[r2SCAN+SOC] CsCl-type AgLa in Pm3̄m, (110) slab, 10.6 Å thick: surface energy = 0.8 J/m^2
[HSEsol+SOC] AgBiOSe in P4/nmm, (101) surface, 7.3 Å film (remark: doubtful: it includes the strain energy of another functional's geometry): surface energy = 0.6 J/m^2
[hybrid DFT (HSE06)] InAg₂Sr₂ in C2/c, (100) slab, 5.1 Å thick (remark: doubtful: it includes the strain energy of another functional's geometry): surface energy = 0.5 J/m^2
[DFT (r2SCAN)] LiGeBiTe₃ in P3m1, (112̄0) slab, 6.4 Å thick: surface energy = 0.4 J/m^2
[DFT-PBEsol] Ca5Mg4Y in P4/mmm, (110) surface, 10.9 Å film: surface energy = 0.6 J/m^2
[MACE-MPA-0 (machine-learned potential)] monoclinic wolframite-type CuWO4 in P2/c, (001) surface, 10.0 Å film (remark: not the ground state): surface energy = 0.6 J/m^2
[HSE12] Zr₄SiC₂P in P6̄m2, (112̄0) slab, 6.7 Å thick (remark: doubtful: it includes the strain energy of another functional's geometry): surface energy = 2.1 J/m^2
[r2SCAN+D3(BJ)-ATM] ordered Mg₀.₅Zn₀.₅La in Fm3̄m, (110) slab, 10.7 Å thick: surface energy = 0.9 J/m^2
[PET-OMat-S (machine-learned potential)] HgZn2SSe2 in Imm2, (010) surface, 4.0 Å film: surface energy = 0.2 J/m^2
[MACE-MPA-0 (machine-learned potential)] NiCoAs in Pnma, (010) slab, 7.0 Å thick: surface energy = 1.4 J/m^2
[DFT-PBEsol] NiRhMg₂Sb₂ in Ibam, (010) slab, 12.4 Å thick: surface energy = 0.7 J/m^2
[hybrid DFT (HSE06)] ordered Ga₀.₅Al₀.₅P in R3̄m, (112̄0) slab, 9.6 Å thick (remark: doubtful: it includes the strain energy of another functional's geometry): surface energy = 1.0 J/m^2
[MS-PBEl] L10 VIr in P4/mmm, (101) surface, 8.7 Å film (remark: doubtful: it includes the strain energy of another functional's geometry): surface energy = 2.6 J/m^2
[hybrid DFT (HSE06)] TiCdTeO₆ in P312, (112̄0) slab, 10.3 Å thick: surface energy = 1.1 J/m^2
[HISS] WNb₄Si₃ in I4/mcm, (101) slab, 11.2 Å thick (remark: doubtful: it includes the strain energy of another functional's geometry): surface energy = 2.6 J/m^2
[PET-MAD-S 1.6 (machine-learned potential)] Pd3ZnIn2 in P4/mmm, (101) surface, 9.0 Å film: surface energy = 1.3 J/m^2
[DFT (r2SCAN)] Cs2BeO2 in C2/m, (010) surface, 11.7 Å film: surface energy = 0.2 J/m^2
[DFT-PBEsol] CoSeS in P2₁3, (001) slab, 8.3 Å thick: surface energy = 0.6 J/m^2
[r2SCAN+SOC] Pt₂ScSi₂ in P4/nmm, (100) slab, 9.7 Å thick (remark: doubtful: it includes the strain energy of another functional's geometry): surface energy = 1.6 J/m^2
[hybrid DFT (HSE06)] Sn₂Pd₃Mg₂ in R3m, (112̄0) slab, 4.5 Å thick (remark: doubtful: it includes the strain energy of another functional's geometry): surface energy = 1.0 J/m^2
[DFT (LDA)] Zn₂CaSb₂ in P3̄m1, (101̄1) slab, 13.6 Å thick (remark: doubtful: it includes the strain energy of another functional's geometry): surface energy = 0.4 J/m^2
[rigid-ion Morse (force field)] ordered Ba₀.₅Sr₀.₅ZrO₃ in I4̄2m, (100) slab, 11.6 Å thick: surface energy = 2.0 J/m^2
[r2SCAN+rVV10] L12 Mn3Sb in Pm-3m, (111) surface, 6.5 Å film: surface energy = 1.1 J/m^2
[r2SCAN+SOC] LaTaGe in P4/nmm, (100) surface, 10.1 Å film (remark: doubtful: it includes the strain energy of another functional's geometry): surface energy = 1.6 J/m^2